## MgIn2Se4 (magnesium indium selenide) (space group Fd-3m)
DFT (PBEsol) results
volume: 25.7 Å^3/atom

## Zr-Pd-In compound Zr6PdIn (space group Pm-3)
PET-MAD-S 1.6 (machine-learned potential) results
volume: 21.5 Å^3/atom

## Hf2Pt2GaSb (hafnium platinum gallium antimonide) (space group I-42d)
mTASK results
CBM effective mass: 0.79 m₀

## InSnRbBr2Cl4 (space group C2)
r2SCAN meta-GGA results
remark: doubtful: the cell and its end members may not have kept one structure
ΔE_mix vs. P312 RbSnInCl6 and P312 RbSnInBr6: -2.824 meV atom⁻¹

## AlGa3BN5 (space group R3m)
r2SCAN+SOC results
remark: doubtful: it includes the strain energy of another functional's geometry
ΔHf: -0.74 eV atom⁻¹

## SOCl2 (space group P21/m), at 4 GPa
optB88-vdW results
remark: doubtful: it relaxed to a cell whose proportions differ from the given one's by over 8%
volume: 18.4 Å^3/atom

## SiC (space group C2/m), uniaxially strained by -3.6% along [100]
r2SCAN meta-GGA results
softest optical mode frequency at q = 0 (negative if unstable): 223.5 cm^-1

## AgNa2LaI6 (space group R3)
AM05 results
CBM effective mass: 1.28 m₀